DFT results

clean Rh(111), surface Rh atom (bonded to 2 H and 9 Rh; 0.1 Å above the adsorbate-free surface's top heavy atom; one of 2 alike) beside reacted Si2H6 (split into H2Si2 (on Rh) and 4 × H (on Rh)), coverage 1.01 × 10¹⁴ cm⁻² / r²SCAN+rVV10 (remark: other products may be lower) / bond length Rh-H 1.86 Å / shortest bond length Rh-Rh 2.64 Å / longest bond length Rh-Rh 2.73 Å